DFT results

Crystal	Symmetry	Functional	Remark	Result
Hf4CuIn	P4/mmm	r2SCAN	-	ratio of absorption cross-section to particle volume for a small sphere suspended in water at wavelengths of 400 to 700 nm 13 μm²/μm³; ratio of absorption cross-section to particle volume for a small sphere suspended in water at wavelengths of 700 to 1350 nm 4.7 μm²/μm³
MnCl2·2H2O	C2/m, monoclinic	r2SCAN+U+rVV10	-	electric field gradient Vzz at Mn -3.87 ×10²¹ V/m²; asymmetry parameter η of the Mn EFG tensor 0.20; Mn NQCC (absolute value) 30.9 MHz; highest Mn NQR frequency 9.20 MHz; electric field gradient Vzz at O -15.8 ×10²¹ V/m²; asymmetry parameter η of the O EFG tensor 0.62
C10H14O4Pd	P2_1/c, monoclinic	r2SCAN+rVV10	-	heat of formation -0.33 eV atom⁻¹
InLaBr4	R-3m, rhombohedral	r2SCAN+rVV10	-	electric field gradient Vzz at La -11.3 ×10²¹ V/m²; asymmetry parameter η of the La EFG tensor 0.00; La NQCC (absolute value) 56.4 MHz; highest La NQR frequency 12.1 MHz; electric field gradient Vzz at In 1.75 ×10²¹ V/m²; asymmetry parameter η of the In EFG tensor 0.00
Ni9IrGe2	P4/mmm	r2SCAN	-	Ni 3d PDOS per atom integrated over occupied states 8.8; barycentre of the filled part of the Ni 3d band referenced to the Fermi energy -2.19 eV; Ir 5d PDOS per atom integrated over occupied states 8.0; barycentre of the filled part of the Ir 5d band referenced to the Fermi energy -3.59 eV; Ge 4s PDOS per atom integrated over occupied states 1.5; barycentre of the filled part of the Ge 4s band referenced to the Fermi energy -9.98 eV
PtNb14Ta	Cmmm, orthorhombic	r2SCAN	-	CIE L* 83; CIE 1976 a* coordinate 1; yellowness (b*) 5; C* (CIELAB color) 5
ZnIrSr	Imma, orthorhombic	r2SCAN	-	DOS at the Fermi level (SOC included) 0.67 per eV per atom
PtY2Rb2O6	C2/m, monoclinic	HSE06	-	calculated bandgap energy 4.04 eV
BaAs3F15	P2_12_12_1, orthorhombic	r2SCAN	-	minimum As–F interatomic distance 1.70 Å; minimum Ba–F interatomic distance 2.70 Å
Ir3Rh	Cmmm, orthorhombic	r2SCAN	-	plasma frequency 9.70 eV; rms Fermi velocity ⟨v_F²⟩^(1/2) 7.16 ×10⁵ m/s; electrical resistivity times electron MFP 3.93 ×10⁻¹⁶ Ω m²; minimum unscreened plasma frequency 9.54 eV; maximum Drude plasma frequency 9.95 eV; ρ0λ along the best axis 3.71 ×10⁻¹⁶ Ω m²
Sn2AgNiLa	P4/nmm, tetragonal	r2SCAN	-	calculated bandgap energy 0.00 eV
Zn2AgNi	P4/mmm, tetragonal	r2SCAN	-	minimum Ni–Zn interatomic distance 2.48 Å; closest Ag–Ag contact distance 2.79 Å
half-Heusler PbPtZr	-	r2SCAN	-	average electron effective mass 0.82 m_0
Mn3Cr3B4	Amm2, orthorhombic	r2SCAN	metallic, and in good metals electrons carry most of the heat	bulk modulus divided by modulus of rigidity 1.18; vl 8.54 km s⁻¹; sound velocity vT (shear mode) 5.39 km s⁻¹; Debye velocity 5.93 km s⁻¹; Debye temperature θD 850 K; minimum phonon thermal conductivity 2.5 W m-1 K-1
C13H17BrCl2N2OPtS	P-1, triclinic	r2SCAN+rVV10	-	mean atoms-in-molecules (AIM) basin volume for N 11.4 Å³; mean atoms-in-molecules (AIM) basin volume for H 6.2 Å³; mean atoms-in-molecules (AIM) basin volume for Pt 21.7 Å³; mean atoms-in-molecules (AIM) basin volume for C 10.2 Å³; mean atoms-in-molecules (AIM) basin volume for O 17.9 Å³; mean atoms-in-molecules (AIM) basin volume for S 10.2 Å³
Ag3Pd	I4/mmm, tetragonal	r2SCAN	-	closest Ag–Ag contact distance 2.85 Å; minimum Pd–Ag interatomic distance 2.85 Å